DFT results

TiTaRu2 [Fm-3m], at a pressure of 12 GPa
functional: DFT-r2SCAN
lowest q = 0 optical phonon frequency ν_opt (minus sign if imaginary): 181.6 1/cm